Simulation summary

DFT (r2SCAN) gives Ni5AuGa4 in P4/mmm a resistivity times mean free path along worst axis of 10.2 ×10⁻¹⁶ Ω m².
DFT (r2SCAN) predicts that Sc4Pt3Ge in R-3m has a resistivity times mean free path along worst axis of 14.5 ×10⁻¹⁶ Ω m².
DFT (r2SCAN) gives Ca3Mg7Ga4 in C2/m a resistivity times mean free path along worst axis of 27.5 ×10⁻¹⁶ Ω m².
r2SCAN+rVV10 predicts that Au2BiSb in Pmmn has a resistivity times mean free path along worst axis of 13.3 ×10⁻¹⁶ Ω m².
DFT (r2SCAN) gives Li2CrHfS4 in P2/m a resistivity times mean free path along worst axis of 109 ×10⁻¹⁶ Ω m².
DFT (r2SCAN) gives TiNi2Si3 in I4/mmm a resistivity times mean free path along worst axis of 49.2 ×10⁻¹⁶ Ω m².
DFT (r2SCAN) gives LaPtZn in Pnma a resistivity times mean free path along worst axis of 30.8 ×10⁻¹⁶ Ω m².
DFT (r2SCAN) gives CrNb2Se4 in C2/m a resistivity times mean free path along worst axis of 126 ×10⁻¹⁶ Ω m².
DFT (r2SCAN) gives BaMg5Al2 in Immm a resistivity times mean free path along worst axis of 20.9 ×10⁻¹⁶ Ω m².
DFT (r2SCAN) gives Sc2Ni4Zn5 in Fmmm a resistivity times mean free path along worst axis of 21.1 ×10⁻¹⁶ Ω m².
DFT (r2SCAN) gives Mo12PtGe3 in Pmmm a resistivity times mean free path along worst axis of 26.0 ×10⁻¹⁶ Ω m².
DFT (r2SCAN) gives Sr3Pd4Zn2 in C2/m a resistivity times mean free path along worst axis of 32.4 ×10⁻¹⁶ Ω m².
DFT (r2SCAN) gives Pt in I4/mmm a resistivity times mean free path along worst axis of 4.12 ×10⁻¹⁶ Ω m².
DFT (r2SCAN) predicts that LaAu2InAl in P4/nmm has a resistivity times mean free path along worst axis of 18.1 ×10⁻¹⁶ Ω m².
DFT (r2SCAN) gives Sc2Mg5In in Amm2 a resistivity times mean free path along worst axis of 21.2 ×10⁻¹⁶ Ω m².
DFT (r2SCAN) predicts that V5GaB2 in I4/mcm has a resistivity times mean free path along worst axis of 24.7 ×10⁻¹⁶ Ω m².
DFT (r2SCAN) gives Ti2RuPt in P4/mmm a resistivity times mean free path along worst axis of 8.76 ×10⁻¹⁶ Ω m².
DFT (r2SCAN) predicts that TbNiAl4 in Cmcm has a resistivity times mean free path along worst axis of 31.9 ×10⁻¹⁶ Ω m².
DFT (r2SCAN) predicts that PdBr3F in C2/m has a resistivity times mean free path along worst axis of 113 ×10⁻¹⁶ Ω m².
DFT (r2SCAN) predicts that YPd2Zn in Pmmn has a resistivity times mean free path along worst axis of 18.3 ×10⁻¹⁶ Ω m².
DFT (r2SCAN) predicts that BaSrMgZn in P4mm has a resistivity times mean free path along worst axis of 31.4 ×10⁻¹⁶ Ω m².
DFT (r2SCAN) predicts that GdCo3B2 in P6/mmm has a resistivity times mean free path along worst axis of 38.8 ×10⁻¹⁶ Ω m².
DFT (r2SCAN) gives BaCaMg2Ag4 in R-3m a resistivity times mean free path along worst axis of 36.3 ×10⁻¹⁶ Ω m².
DFT (r2SCAN) gives NiMnPdS4 in Imma a resistivity times mean free path along worst axis of 31.3 ×10⁻¹⁶ Ω m² and a spin polarisation of current of 5 %.
DFT (r2SCAN) gives HoAuIn in P-62m a resistivity times mean free path along worst axis of 74.3 ×10⁻¹⁶ Ω m².
DFT (r2SCAN) gives Ca3InGa in Cmcm a resistivity times mean free path along worst axis of 23.9 ×10⁻¹⁶ Ω m².
DFT (r2SCAN) gives TiCu4Zn5 in P4/mmm a resistivity times mean free path along worst axis of 17.0 ×10⁻¹⁶ Ω m².
DFT (r2SCAN) predicts that Pt2Cu2P in Ccc2 has a resistivity times mean free path along worst axis of 24.9 ×10⁻¹⁶ Ω m².
DFT (r2SCAN) predicts that Sr6Rh2Pd in P-31m has a resistivity times mean free path along worst axis of 42.9 ×10⁻¹⁶ Ω m².
DFT (r2SCAN) gives Y3CSb in Cmcm a resistivity times mean free path along worst axis of 73.9 ×10⁻¹⁶ Ω m².
DFT (r2SCAN) gives Ag4AuGa in Amm2 a resistivity times mean free path along worst axis of 17.0 ×10⁻¹⁶ Ω m².
DFT (r2SCAN) predicts that SrCa3Ga2 in Pmc2_1 has a resistivity times mean free path along worst axis of 76.7 ×10⁻¹⁶ Ω m².